With PBEsol+DMFT, we obtain for Na4Co3IrTe8 [R-3m] a largest lasting moment of a d shell in the paramagnet of 0.102 μB, a largest instantaneous moment of a d shell of 1.323 μB and a mass enhancement of the quasiparticles of 1.112.
Calculations on Hf2PdSi2 [C2/m, #12] with PBEsol+DMFT yield a largest lasting moment of a d shell in the paramagnet of 0.000 μB, a largest instantaneous moment of a d shell of 0.785 μB and a mass enhancement of the quasiparticles of 1.003.
With PBEsol+DMFT, we obtain for AlFe6Ir [R-3m, #166] a largest lasting moment of a d shell in the paramagnet of 2.179 μB and a largest instantaneous moment of a d shell of 2.556 μB.
With PBEsol+DMFT, we obtain for GeIr3Mn2 [P6_3/mmc, #194] (remark: not the ground state) a largest lasting moment of a d shell in the paramagnet of 4.010 μB and a largest instantaneous moment of a d shell of 4.103 μB.
With PBEsol+DMFT, we obtain for Al3Cu7Ru2 [I-4m2, #119] a largest lasting moment of a d shell in the paramagnet of 0.298 μB, a largest instantaneous moment of a d shell of 1.451 μB and a mass enhancement of the quasiparticles of 1.220.
Calculations on FePSe [P21/c] with PBEsol+DMFT yield a largest lasting moment of a d shell in the paramagnet of 0.058 μB and a largest instantaneous moment of a d shell of 1.594 μB.
With PBEsol+DMFT, we obtain for Se8VW3 [P-6m2, #187] (under biaxial strain of +1.6% in the (10-10) plane, other dimensions fixed) a largest lasting moment of a d shell in the paramagnet of 0.625 μB, a largest instantaneous moment of a d shell of 1.892 μB and a mass enhancement of the quasiparticles of 1.576.
Calculations on Ca2O4Ru [Cmce, #64] (at a pressure of 12 GPa) with PBEsol+DMFT yield a largest lasting moment of a d shell in the paramagnet of 1.056 μB, a largest instantaneous moment of a d shell of 1.780 μB and a mass enhancement of the quasiparticles of 2.646.
With PBEsol+DMFT, we obtain for Co3FeSi2 [C2/m, #12] (at a pressure of 10 GPa) a largest lasting moment of a d shell in the paramagnet of 2.062 μB and a largest instantaneous moment of a d shell of 2.398 μB.
With PBEsol+DMFT, we obtain for Cr2NbSSe5 [Cm, #8] a largest lasting moment of a d shell in the paramagnet of 2.775 μB and a largest instantaneous moment of a d shell of 3.111 μB.
With PBEsol+DMFT, we obtain for Mn2SiV [P4/mmm, #123] a largest lasting moment of a d shell in the paramagnet of 0.400 μB, a largest instantaneous moment of a d shell of 1.890 μB and a mass enhancement of the quasiparticles of 1.496.
With PBEsol+DMFT, we obtain for Ga4Pd2Sc [R-3m, #166] a largest lasting moment of a d shell in the paramagnet of 0.017 μB, a largest instantaneous moment of a d shell of 0.781 μB and a mass enhancement of the quasiparticles of 1.008.
With PBEsol+DMFT, we obtain for CrSn2 [P6_222, #180] a largest lasting moment of a d shell in the paramagnet of 3.290 μB and a largest instantaneous moment of a d shell of 3.599 μB.
Calculations on WNi7 [P-6m2] (+1.5% uniaxial strain along [1-100]) with PBEsol+DMFT yield a largest lasting moment of a d shell in the paramagnet of 0.304 μB, a largest instantaneous moment of a d shell of 1.047 μB and a mass enhancement of the quasiparticles of 1.657.
With PBEsol+DMFT, we obtain for ScTaMoIr [F-43m] a largest lasting moment of a d shell in the paramagnet of 0.217 μB, a largest instantaneous moment of a d shell of 1.702 μB and a mass enhancement of the quasiparticles of 1.097.
With PBEsol+DMFT, we obtain for AgCu6Ni [Pmm2, #25] (biaxially strained by -1% in the (010) plane) a largest lasting moment of a d shell in the paramagnet of 0.172 μB, a largest instantaneous moment of a d shell of 0.980 μB and a mass enhancement of the quasiparticles of 1.302.
Calculations on BiNiO3 [R3m, #160] with PBEsol+DMFT yield a largest lasting moment of a d shell in the paramagnet of 0.585 μB, a largest instantaneous moment of a d shell of 1.370 μB and a mass enhancement of the quasiparticles of 2.722.
Calculations on AlFe3 [Fm-3m, #225] (biaxially strained by +2% in the (111) plane) with PBEsol+DMFT yield a largest lasting moment of a d shell in the paramagnet of 2.246 μB and a largest instantaneous moment of a d shell of 2.562 μB.
With PBEsol+DMFT, we obtain for Mn6AlGe [P-6m2] (remark: not the ground state) a largest lasting moment of a d shell in the paramagnet of 3.098 μB and a largest instantaneous moment of a d shell of 3.375 μB.
With PBEsol+DMFT, we obtain for TaWNb2Si4As4 [I4mm] a largest lasting moment of a d shell in the paramagnet of 0.000 μB, a largest instantaneous moment of a d shell of 1.702 μB and a mass enhancement of the quasiparticles of 1.020.
With PBEsol+DMFT, we obtain for CsCl-type CoSi [Pm-3m] (+0.8% uniaxial strain along [001]) a largest lasting moment of a d shell in the paramagnet of 0.268 μB, a largest instantaneous moment of a d shell of 1.316 μB and a mass enhancement of the quasiparticles of 1.468.
With PBEsol+DMFT, we obtain for CaFeSb2O6 [R3] (on the lattice of CaFeBi2O6) a largest lasting moment of a d shell in the paramagnet of 3.877 μB and a largest instantaneous moment of a d shell of 3.896 μB.
With PBEsol+DMFT, we obtain for Zr2CrMnCo2 [Cmcm] (-3% biaxial strain in the (100) plane) a largest lasting moment of a d shell in the paramagnet of 0.880 μB, a largest instantaneous moment of a d shell of 2.157 μB and a mass enhancement of the quasiparticles of 1.554.
Calculations on GeNiZr [Pnma, #62] with PBEsol+DMFT yield a largest lasting moment of a d shell in the paramagnet of 0.038 μB, a largest instantaneous moment of a d shell of 1.014 μB and a mass enhancement of the quasiparticles of 1.172.